Computed values

formula & space group & case & method & remark & result & measured \\
\hline
BaAuSbTe3 & P21/m & neutral Ba vacancy, 24-atom cell & r2SCAN meta-GGA & - & calculated largest eigenvalue gap in the neighborhood of the Fermi level 0.214 eV; calculated energy of the lowest unoccupied state relative to the highest occupied state 0.000 eV & - \\
Mn₂NiAs & F4̄3m & - & DFT (PBEsol) & - & volume per atom 11.6 Å³ per atom & - \\
ordered Sn₀.₅Ge₀.₅Se₀.₆₂₅Te₀.₃₇₅ & Pm & free-standing 2D crystal, 2 layers & rev-vdW-DF2 & doubtful & ionization potential (IP) 4.42 eV & - \\
La3ZnN & R-3c & - & r2SCAN meta-GGA & - & lattice parameter a 7.130 Å; c-axis lattice parameter 17.61 Å; D_calc 6.374 g/cc; mean NN distance 2.674 Å; shortest interatomic distance 2.578 Å & - \\
ordered Ga₀.₇₅Al₀.₂₅As & P3m1 & - & GLLB-SC & - & calculated smallest direct gap 1.213 eV & Ga0.75Al0.25As (alloy, F-43m): band gap = 1.81 eV (film, 300 K, direct, reflectivity) \\
LaH₆P₃O₁₂ & P3 & Si atom occupying a P lattice site, 1 in 9 & DFT (PBEsol) & doubtful: the cell isn't fully relaxed & calculated largest eigenvalue gap in the neighborhood of the Fermi level 5.016 eV; calculated energy of the lowest unoccupied state relative to the highest occupied state 0.102 eV & - \\
Ba₂NiO₄ & I4/mmm & neutral Ba self-interstitial, 35-atom cell & r2SCAN meta-GGA & - & max. displacement of host atoms 0.541 Å & - \\
(0001) Au₂Sb surface & P6₃/mmc & 12.8 Å film & HSE06 hybrid DFT & - & electronic DOS in a window of about ±0.2 eV centered on the Fermi energy 0.368 states/eV per atom & - \\
CdGa₄P₄S & Cm & - & DFT (PBEsol) & - & reciprocal of the direction-averaged inverse hole effective mass 0.231 m0 & - \\
Zr₃IrN & Cmcm & Nb atom occupying a Zr lattice site (15-fold site), 1 in 18 & DFT (PBEsol) & - & ΔE_sub 0.73 eV & - \\
BaIr₂Ga₃ & Cmcm & Al atom occupying a Ga lattice site (6-fold site), 1 in 12 & MS-B86bl & doubtful: it includes the strain energy of another functional's geometry & ΔE_sub -0.37 eV & - \\
MgLu₂Ni₉ & R3m & - & SevenNet-0 (machine-learned potential) & - & volume per atom 13.5 Å³ per atom & - \\
TlGaF6 & R-3 & Al substituting for Ga, 1 in 4 & HSE06 hybrid DFT & - & calculated largest eigenvalue gap in the neighborhood of the Fermi level 5.005 eV; calculated energy of the lowest unoccupied state relative to the highest occupied state 5.005 eV & - \\
cubic PuAl₃ & - & neutral Al vacancy, 32-atom cell & LDA+SOC & not the ground state & electronic DOS in a window of about ±0.4 eV centered on the Fermi energy 1.481 states/eV per atom; total spin magnetic moment of the cell 36.73 Bohr magnetons; largest atomic spin magnetic moment 4.412 Bohr magnetons; largest magnitude of the atomic orbital moment μ_L 2.393 Bohr magnetons & - \\
ZrRhAs & P31m & neutral As vacancy (next to 3 Rh and 6 Zr), 27-atom cell, from the pure elements & r2SCAN meta-GGA & - & E_form 3.99 eV & - \\
BaAlSnH & P3m1 & - & r2SCAN+rVV10 & - & calculated smallest direct gap 1.442 eV & - \\